CaVO3 (space group C2/c)
functional: r2SCAN+U
theoretical bandgap: 0.21 eV